{"compound": "Ni3Sb", "space_group": "Pmmn, orthorhombic", "method": "r²SCAN, harmonic", "lowest optical phonon at Γ (negative if imaginary) by r2SCAN [cm⁻¹]": 107, "highest phonon at Γ without the LO shift by r2SCAN [cm⁻¹]": 261, "lowest phonon among the waves that double the cell (negative if imaginary) by r2SCAN [cm⁻¹]": 67, "most imaginary phonon (negative, or 0 if there is none) by r2SCAN [cm⁻¹]": 0, "top of the phonon spectrum by r2SCAN [cm⁻¹]": 261, "mean phonon frequency by r2SCAN [cm⁻¹]": 164}